First-principles data

Ga vacancy near the interface of Al2O3 on GaN(0001), 1.6 Å into the GaN from interface 2 (N-face (000-1) GaN against Al2O3), site bonded to 4 N by HSE06 (remark: one site in one model; a metastable level; the defect moves or rebonds away from this site; this method missed its lab check; includes rebonding) -> defect level above the GaN VBM for a change of charge from +1 to 0 with atoms frozen in the initial-state geometry 3.19 eV, lattice relaxation energy following the vertical +1 → 0 transition 2.02 eV, defect level above the GaN VBM for a change of charge from 0 to +1 with atoms frozen in the initial-state geometry -0.07 eV, lattice relaxation energy following the vertical 0 → +1 transition 1.23 eV, total mass-weighted displacement, +1/0 11.1 amu^½ Å